Simulation summary

At the r2SCAN+rVV10 level, Ir(001) on Ta2O5(111) (B-type pentoxide structure) shows a spacing of 1.66 Å.
According to r2SCAN+rVV10, Au(111) on ZnF2(100) (rutile structure) has a spacing of 2.58 Å.
According to r2SCAN+rVV10, Ag(001) on an orthorhombic perovskite-type SrHfO$_{3}$(001) substrate has a spacing of 2.31 Å.
According to r2SCAN+rVV10, Pt(001) on a TiO$_{2}$(101) (anatase type) substrate has a spacing of 1.87 Å.
According to r2SCAN+rVV10, Co(0001) on HfO2(001) (baddeleyite structure) has a spacing of 1.48 Å.
At the r2SCAN+rVV10 level, Ru(0001) on an olivine-type BeAl$_{2}$O$_{4}$(100) substrate shows a spacing of 2.06 Å.
At the r2SCAN+rVV10 level, Pd(111) on an orthorhombic perovskite-type LaScO$_{3}$(010) substrate shows a spacing of 1.93 Å.
According to r2SCAN+rVV10, Zr(0001) on Ca-ended CaZrO3(010) (orthorhombic perovskite structure) has a spacing of 2.42 Å.
According to r2SCAN+rVV10, Au(001) on Al-ended LiAlO2(101) (γ-LiAlO2 structure) has a spacing of 1.67 Å.
At the r2SCAN+rVV10 level, Pb(111) on a HfO$_{2}$(101) (tetragonal zirconia type) substrate shows a spacing of 2.75 Å.
According to r2SCAN+rVV10, Ti(0001) on SiC(11−20) (4H structure) has a spacing of 1.73 Å.
According to r2SCAN+rVV10, Cu(111) on a trigonal boria-type B$_{2}$O$_{3}$(01$\bar{1}$1) substrate has a spacing of 2.36 Å.
According to r2SCAN+rVV10, Nb(110) on an Al$_{2}$O$_{3}$(11$\bar{2}$0) (corundum type) substrate has a spacing of 1.65 Å.
According to r2SCAN+rVV10, Li(110) on a wurtzite-type AlN(10$\bar{1}$0) substrate has a spacing of 1.94 Å.
At the r2SCAN+rVV10 level, Zn(0001) on RuO2(100) (rutile structure) shows a spacing of 1.24 Å.
According to r2SCAN+rVV10, Ag(001) on an In$_{2}$O$_{3}$(0001) (corundum type) substrate has a spacing of 2.11 Å.
At the r2SCAN+rVV10 level, Au(001) on a scheelite-type HfGeO$_{4}$(001) substrate shows a spacing of 2.35 Å.
At the r2SCAN+rVV10 level, K(110) on a rhombohedral perovskite-type LaAlO$_{3}$(10$\bar{1}$0) substrate shows a spacing of 1.70 Å.
At the r2SCAN+rVV10 level, Ni(001) on an A-type sesquioxide-type La$_{2}$O$_{3}$(0001) substrate shows a spacing of 1.70 Å.
At the r2SCAN+rVV10 level, Sn(100) on a spinel-type ZnGa$_{2}$O$_{4}$(001) substrate shows a spacing of 2.08 Å.
According to r2SCAN+rVV10, Mg(0001) on a SiC(11$\bar{2}$0) (4H type) substrate has a spacing of 1.91 Å.
According to r2SCAN+rVV10, Ir(111) on an orthorhombic perovskite-type LaInO$_{3}$(100) substrate has a spacing of 2.04 Å.
According to r2SCAN+rVV10, Ni(001) on AlN(10−10) (wurtzite structure) has a spacing of 1.93 Å.
At the r2SCAN+rVV10 level, TiN(001) on a rhombohedral trifluoride-type AlF$_{3}$(01$\bar{1}$2) substrate shows a spacing of 2.10 Å.